| Crystal | System | Functional | Remark | Result |
|---|---|---|---|---|
| freestanding HfO<sub>2</sub> membrane with (-101) faces and 8 cation layers, derived from the monoclinic P21/c polymorph | at -3% biaxial strain, bare | r²SCAN+rVV10 | this method missed its lab check | percent change in the distance between cation planes 1 and 2 with respect to the bulk (counting inward from each surface and averaging the two) -7.0 %; percent change in the distance between cation planes 2 and 3 with respect to the bulk (counting inward from each surface and averaging the two) 1.0 %; percent change in the distance between cation planes 3 and 4 with respect to the bulk (counting inward from each surface and averaging the two) 1.1 %; percent change in the distance between cation planes 4 and 5 with respect to the bulk (counting inward from each surface and averaging the two) -0.6 % |
| a free-standing (100) film of 6 cation layers cut from non-polar orthorhombic (Pbcn) ZrO2 | indexed on a 5.0 × 5.6 × 5.2 Å cell, in-plane lattice relaxed, with areas as cut, bare | r²SCAN+rVV10 | this method missed its lab check; the Pbcn crystal isn't quite a minimum; the film left that phase as it relaxed, and what it became depends on the search | interlayer relaxation between cation layers 1 and 2 relative to the bulk (numbered from the surface with the higher vacuum level) 1.4 %; interlayer relaxation between cation layers 2 and 3 relative to the bulk (numbered from the surface with the higher vacuum level) 8.0 %; interlayer relaxation between cation layers 3 and 4 relative to the bulk (numbered from the surface with the higher vacuum level) -5.7 %; interlayer relaxation between cation layers 4 and 5 relative to the bulk (numbered from the surface with the higher vacuum level) 8.4 %; interlayer relaxation between cation layers 5 and 6 relative to the bulk (numbered from the surface with the higher vacuum level) -8.3 % |
| freestanding Hf<sub>0.5</sub>Zr<sub>0.5</sub>O<sub>2</sub> membrane with (-101) faces and 8 cation layers, derived from the monoclinic P21/c polymorph | Hf and Zr in alternate planes, with 1 NH3 taken up on each face per 35 Å² cell | r²SCAN+rVV10 | not checked against measurements | percent change in the distance between cation planes 1 and 2 with respect to the bulk (counting inward from each surface and averaging the two) -6.6 %; percent change in the distance between cation planes 2 and 3 with respect to the bulk (counting inward from each surface and averaging the two) 0.6 %; percent change in the distance between cation planes 3 and 4 with respect to the bulk (counting inward from each surface and averaging the two) 0.7 %; percent change in the distance between cation planes 4 and 5 with respect to the bulk (counting inward from each surface and averaging the two) -0.9 % |
| free-standing rutile (P42/mnm) TiO<sub>2</sub>(110) slab with 8 cation layers | bare | r²SCAN+rVV10 | this method missed its lab check | percent change in the distance between cation planes 1 and 2 with respect to the bulk (counting inward from each surface and averaging the two) 0.4 %; percent change in the distance between cation planes 2 and 3 with respect to the bulk (counting inward from each surface and averaging the two) 2.4 %; percent change in the distance between cation planes 3 and 4 with respect to the bulk (counting inward from each surface and averaging the two) -0.3 %; percent change in the distance between cation planes 4 and 5 with respect to the bulk (counting inward from each surface and averaging the two) 1.6 % |